DFT results

r2SCAN+rVV10 predicts that (NH₄)₂C₈O₄F₄ (C2/m) has a mean electron effective mass of 4.50 electron masses.